DFT results

| compound | symmetry | functional | result |
|---|---|---|---|
| Mg₈Mn | I4/mmm | DFT (r2SCAN) | ωp 6.28 eV; root mean square (RMS) electron velocity on the Fermi surface 8.28 ×10⁵ m/s; figure of merit ρ0λ 11.1 ×10⁻¹⁶ Ω m²; smallest intraband plasma frequency 6.05 eV; largest principal plasma frequency 6.73 eV; resistivity × MFP along the best axis 9.55 ×10⁻¹⁶ Ω m² |
| Nb₂SiTe₄ | P2/m | r2SCAN+rVV10 | shortest Nb–Si bond length 2.72 Å; shortest Si–Te bond length 2.72 Å; shortest Nb–Te bond length 2.88 Å |
| CuZn₂Ga | Cmcm | DFT (r2SCAN) | σ_abs/V for a small spherical nanoparticle in water at λ = 400–700 nm 6.7 μm²/μm³; σ_abs/V for a small spherical nanoparticle in water at λ = 700–1350 nm 3.4 μm²/μm³ |
| CsRb₂AgS₂ | Pnnm | r2SCAN+rVV10 | Cs 5p PDOS per atom integrated over occupied states 6.0; occupied Cs 5p band center relative to the valence band maximum -8.48 eV; Rb 4p PDOS per atom integrated over occupied states 6.0; occupied Rb 4p band center relative to the valence band maximum -10.66 eV; Ag 4d PDOS per atom integrated over occupied states 9.8; occupied Ag 4d band center relative to the valence band maximum -3.33 eV |
| TaOs3Be8 | P3m1 | DFT (r2SCAN) | mean atomic volume 9.9 Å³/atom |
| Mg(VO)₂(PO₄)₂ | C2/m | r2SCAN+U | incompressibility 73 GPa |
| C₃₈H₃₀CuN₄O₄ | P1̄ | r2SCAN+rVV10 | valence band effective density of states Nv at 300 K 6.9e+20 cm⁻³; E(VB) − E(VB−1) in the spin channel of the valence-band maximum 0.26 eV; splitting between the highest spin-up and highest spin-down valence states 0.21 eV |
| Sr₂ZnIn₂ | Amm2 | DFT (r2SCAN) | bandwidth of hyperbolic dispersion 0.00 eV; mean interband ε″ (800–2500 nm) 29 |
| Mg₃In₂Sn₆ | P1̄ | DFT (r2SCAN) | mean atoms-in-molecules (AIM) basin volume for Mg 8.5 Å^3; mean atoms-in-molecules (AIM) basin volume for In 28.9 Å^3; mean atoms-in-molecules (AIM) basin volume for Sn 32.9 Å^3 |
| Pt₁₂Cu₃Al | P4/mmm | DFT (r2SCAN) | unscreened plasma energy of the conduction electrons 5.21 eV; minimum unscreened ħω_p over polarizations 5.00 eV; lowest plasmon frequency 22.64 eV; localised surface plasmon Q factor (−ε1/ε2) for 633 nm light 0.80; αs (opaque sample) 25 %; T_lum (film thickness 10 nm) 20 % |
| Ca₄MgIn₅ | P4/mmm | DFT (r2SCAN) | G 18.9 GPa; Young's modulus (Y) 48.8 GPa; Poisson coefficient 0.29; calculated density 4.66 g/cm3; B 39.0 GPa; universal anisotropy index A^U 4.1 |
| PbS₂O₃ | Pbca | r2SCAN+rVV10 | electric field gradient Vzz at Pb -9.22 ×10²¹ V/m²; asymmetry parameter η of the Pb EFG tensor 0.54 |